{"formula": "ferroelectric orthorhombic (Pca2_1) Hf0.5Zr0.5O2(111) sandwiched between short-circuited Rh(111) electrodes", "case": "6 cation planes thick, ordered alloy, fcc Rh strained to fit the film, abrupt single-domain model, polarization counted from cubic fluorite, with 1/2 O added and 1/2 H added for each outermost cation at its top interface, polarized toward the top interface, at the interface that the polarization points toward", "xc": "r²SCAN+rVV10", "remark": "not checked against measurements", "areal density of O-H bonds [per nm²]": 2.2, "shortest length of O-H bonds [Å]": 1.00, "mean length of O-H bonds [Å]": 1.00}